Computed values

N-segregated Cu(001)/TiN(001) coincidence interface, solute coverage 1 atom per 0.83 nm², 13:9 coincidence cell, 33.7° rotation, TiN strained 1.5% and 1.5%
functional: r2SCAN
remark: this method missed its lab check; an idealized interface, with no sites tried inside the TiN
Rice-Wang strengthening energy per solute atom (positive = strengthening, negative = embrittling), solute remaining on the TiN surface: 0.84 eV
change in work of separation per unit area, solute on the TiN fracture surface: 0.16 J/m^2

AlN in #186, Na interstitial at the c-type screw TD, Burgers vector b = [0001], ξ ∥ [0001], most stable core structure found, defect spacing of 10.0 Å along the dislocation line
functional: r2SCAN
dNN(Na) at the dislocation core, q = -1: 2.21 Å
net atomic charge of Na at the dislocation core from Löwdin population analysis, charge state -1: 0.83 e
distance r from the core center, most stable site, charge state -1: 1.0 Å
excess Voronoi volume, in the undecorated dislocation core, of the lowest-energy site for defect charge -1: 8.2 %

bare (111) surface of cubic bixbyite Y2O3, etch step CH3F(g) → CH3 (on 1 O) + F (on 3 Y) (CH3F breaking its C-F bond), 1.94 nm² slab model
functional: RPBE//r2SCAN+rVV10
remark: not checked against measurements
adsorption energy E_ads before reaction (negative = exothermic): -0.26 eV
energy of the product state with respect to the non-interacting reactants: -2.24 eV

(CH3)2NNH2(ad) → CH3N(CH2)NH2(ad) + H(ad) on Cp/Mo(110) (Cp precoverage 2.3 × 10¹⁴ cm⁻²), lateral cell area: 1.75 nm²
functional: r2SCAN+rVV10//rev-vdW-DF2
remark: the same calculation in rev-vdW-DF2 missed its lab check on clean surfaces' barriers; the clean surface's cell may differ in width
coverage-induced shift of the transition-state energy from its clean-surface value, both relative to the gas phase: 0.57 eV

OSG (SiCOH) with a Si-CH2-Si to Si-O-Si ratio of 1:3 (Si32C16O48H32 cell), reaction Si-C + H2S → Si-SH + H-C of one molecule with one Si-C bond, a single 1.85 Å bond, picked for its low TS energy, between the attacked Si (bound to 2 O, 2 C) and the leaving C (bound to 2 H, 2 Si, angles to the bond 106°, 111°, 114°)
functional: r2SCAN on r2SCAN+rVV10 geometries
remark: the same calculation in r2SCAN+rVV10 missed its lab check on reaction energies; the glass is a bond-switching model
ΔE_rxn (vs. free molecule + empty glass, negative = favourable): 0.62 eV

a 4-layer stack of GaSe in AbbA BccB AbbA BaaB stacking, sites lettered from the bottom, anions in capitals
functional: rev-vdW-DF2 with spin-orbit coupling
remark: not checked against measurements
vacuum-aligned VBM (upper-side vacuum as zero, at 0.11 of the Γ-to-K path): -5.401 eV
fraction of the VBM state localized on layer 1 from the bottom: 16 %
fraction of the VBM state localized on layer 2 from the bottom: 37 %
fraction of the VBM state localized on layer 3 from the bottom: 34 %
fraction of the VBM state localized on layer 4 from the bottom: 13 %
EC(Γ) − E_vac,top: -4.392 eV

RuAl(110) with 6.0 Cl per nm² on its terrace, etch step *RuCl + *Cl → RuCl2(g) (the Ru is an adatom, and takes Cl from the terrace), A = 1.00 nm² per surface cell
functional: RPBE//r2SCAN+rVV10
remark: not checked against measurements; its electronic state is in doubt; r2SCAN+rVV10's magnetism here may be an artefact; the open-shell product is less sure
reaction energy to the separated products: 2.79 eV
desorption energy of the volatile product: 2.57 eV
energy cost of releasing the gaseous product from its lowest adsorbed form found: 2.75 eV

HCOOH on hydroxylated monoclinic HfO2(001) with 7.6 bridging OH per nm², associative (non-dissociative) adsorption at 0.95 nm⁻²
functional: r2SCAN+rVV10
remark: at best metastable, as a reacted form is lower in r2SCAN+rVV10
sum of the net atomic Bader charges over the adsorbate: -0.01 e
adsorption-induced change in vacuum level, ΔE_vac: -0.34 eV

AlTa2C in #194, boron trapped by the tantalum vacancy, B with 2 Al and 4 Ta neighbors, one Al having left its site to become an antisite on the Ta sublattice, including vacancy formation, B from B2H6 with H2 as by-product, Ta chemical potential from pure Ta
functional: PBEsol on rescaled r2SCAN geometries
remark: not checked against measurements; a site further from the vacancy may bind it more
heat of solution without zero-point correction: 4.31 eV
solution energy E_sol with r²SCAN ZPE: 3.93 eV

amorphous SiO2 with 4.1 OH groups per square nanometer, reaction O-H* + O-Cu(acac)* → (O)2Cu* + Hacac (later ligand exchange; following O-H* + Cu(acac)2 → O-Cu(acac)* + Hacac; the grafted Cu is bonded to one O and one OH of the surface), lateral cell area of 1.45 nm²
functional: transition-state theory on RPBE//r2SCAN+rVV10
remark: r2SCAN+rVV10 missed its lab check on barriers; may be largely strain; one patch of a glass that a learned potential made; the products lie above the transition state
common logarithm of the reaction rate constant over the barrier (s⁻¹) at T = 100 °C: 2.2
common logarithm of the reaction rate constant over the barrier (s⁻¹) at T = 200 °C: 4.2
common logarithm of the reaction rate constant over the barrier (s⁻¹) at T = 300 °C: 5.6
common logarithm of the reaction rate constant over the barrier (s⁻¹) at T = 400 °C: 6.5

one scandium atom incorporated on the iridium sublattice of IrAl at 2.3 Å below the Al/Ir-terminated (110) face
functional: rev-vdW-DF2
z(Sc) − z(top atoms of clean surface): -1.94 Å
Sc off-centering distance: 0.41 Å
nearest-neighbor Sc–Ir distance: 2.65 Å
nearest-neighbor Sc–Al distance: 2.75 Å
QTAIM charge of Sc: 1.33 e
largest atomic displacement in the host lattice: 0.42 Å

clean (100) facet of TiN, ordered monolayer of the thiol C6H5F9S (R-SH → RS* + ½ H2, R = 1H,1H,2H,2H-perfluorohexyl), coverage 3.74 molecules nm⁻², 2 per surface cell
functional: rev-vdW-DF2
remark: this kind of calculation missed its lab check; such changes were mostly too negative
ΔWF upon coating: 2.50 eV

TS of the oxidative addition CoH(PF3)3(g) + SiH2Cl2(g) → CoH(SiH2Cl)Cl(PF3)3(g), reaction path with 2S+1 = 1
functional: ωB97X-D3(BJ)
distance between the Si and Cl atoms of the bond being broken: 2.23 Å
MBO(Si–Cl) for the breaking bond: 0.73
bond-forming Co···Si distance: 2.48 Å
Mayer bond order of the forming Co-Si bond: 0.48
bond-forming Co···Cl distance: 2.26 Å
Mayer bond order of the forming Co-Cl bond: 0.59

reaction Al(EtCp)(CH3)2* → Al(EtCp)(CH3)* + CH3* on Al-terminated NiAl(100)
functional: rev-vdW-DF2
remark: this method missed its lab check; an adsorbate's ring lies on the surface, and has nearly left its metal
barrier height from the adsorbed reactant to the transition state: 0.48 eV

O2(ads) → 2 O(ads) on the Ir(111) surface with a preadsorbed Me-amd coverage of 2.5 nm⁻², 1.61 nm² cell, Me-amd: N,N'-dimethylacetamidinate
functional: harmonic transition-state theory on r2SCAN+rVV10//rev-vdW-DF2
remark: the same calculation in rev-vdW-DF2 missed its lab check on clean surfaces' barriers; any barrier to entering the layer is left out
log10 γ (reaction probability per gas-phase collision with the surface, no blocking by the layer, 300 °C): 0.0

Ti5Si3 in #193, sulfur trapped by the silicon vacancy, S coordination: 9 Ti + 2 Si
functional: r2SCAN
remark: rough, from a coarse k-mesh
relaxation volume: -3.7 Å3

gas-phase reaction RuCp2 + Si(NH2)(OSiH3)3 → Ru(NH2)Cp + Si(OSiH3)3(cyclo[CHCHCHCHCH]), second reactant: a molecular model of an amino group on oxide; surface modeled: silicon oxynitride
functional: transition-state theory with Eckart tunneling on PW6B95-D3(BJ)//ωB97X-D3(BJ)
remark: not checked against measurements; another of the model's groups binds in the highest saddle, which may lie too low
common logarithm of the high-pressure limiting rate coefficient in cm³ molecule⁻¹ s⁻¹ at 100 °C: -55.5
common logarithm of the high-pressure limiting rate coefficient in cm³ molecule⁻¹ s⁻¹ at 200 °C: -46.6
common logarithm of the high-pressure limiting rate coefficient in cm³ molecule⁻¹ s⁻¹ at 300 °C: -41.5
common logarithm of the high-pressure limiting rate coefficient in cm³ molecule⁻¹ s⁻¹ at 400 °C: -37.8

Ru(0001) with one Ru atom 2.1 Å below the surface replaced by Nb
functional: rev-vdW-DF2
z(Nb) − z(top atoms of clean surface): -2.00 Å
Nb off-centering distance: 0.06 Å
nearest-neighbor Nb–Ru distance: 2.60 Å
QTAIM charge of Nb: 1.24 e
largest atomic displacement in the host lattice: 0.07 Å

aqueous reaction HF + H16Ge10 (SMILES [GeH2]1[GeH]2[GeH2][GeH]3[GeH2][GeH]1[GeH2][GeH]([GeH2]2)[GeH2]3) → H17FGe10 (SMILES [F][GeH2][GeH]1[GeH2][GeH]2[GeH2][GeH2][GeH2][GeH]([GeH2]1)[GeH2]2), solutes in molecular (undissociated) form, 1 M in pure water, implicit solvation only
functional: ωB97M-V/C-PCM//B3LYP-D4
remark: checked against only a few measurements
free-energy change ΔG from reactants to products at 25 °C: 24.4 kJ mol⁻¹

Cl2 adsorbed on the bare (111) facet of Pd, coverage 0.95 per nm², reacted: split into 2 × Cl (on Pd), 1 Cl-Cl bond opened
functional: rev-vdW-DF2
shortest Cl(adsorbate)-Pd(surface) bond length: 2.44 Å

C_O-H complex near the a-Al2O3/a-In3GaZn2O8 interface, 2.3 Å deep in a-In3GaZn2O8, measured from interface 1
functional: HSE06
remark: one site in one model; one charge is only metastable; includes a wider rearrangement of the stack; its depth differs with its charge; this method missed its lab check
(+3/+2) charge transition level above the VBM of amorphous In3GaZn2O8: 4.19 eV

C_i near the SiO2/4H-SiC(0001) and (000-1) interfaces (structure model 3), 0.9 Å into the amorphous SiO2 from interface 1, the Si face, (0001), of 4H-SiC against SiO2, bonded to 1 C + 1 H at charge +2, bonded to 1 C + 1 H + 1 Si at charge -2
functional: r2SCAN
remark: one site in one model; one charge is only metastable; the defect moves or rebonds away from this site; the same calculation in HSE06 missed its lab check
defect level (+2/+1) above EV of 4H-SiC: -0.01 eV
defect level (0/-1) above EV of 4H-SiC: 2.93 eV
defect level (-1/-2) above EV of 4H-SiC: 3.31 eV

amorphous InGaZnO4 with 6.9 OH per nm², band of the antisymmetric C-H stretch of CH3 bonded to Si (4 modes per cell) at the reacting site before the step O-H* + O-SiMe2(NMe2)* → (O)2SiMe2* + HNMe2 (earlier: SiMe2(NMe2)2 binds at O-H and loses NMe2 as HNMe2), 1.2 nm² cell
functional: rev-vdW-DF2
remark: one small patch, and a learned potential made the glass
mean bond length ⟨r⟩ of the stretching bonds: 1.103 Å

H-covered 4H-SiC(0001) face (H:Si = 1:1 in the top layer) after 3.1 H per nm² are replaced by Br, A = 0.98 nm² per surface cell
functional: r2SCAN+rVV10
remark: on the hexagonally stacked one of this polytype's two terraces; this method missed its lab check on level shifts
shift of the vacuum level from the unmodified surface, relative to the potential deep in the slab: 0.36 eV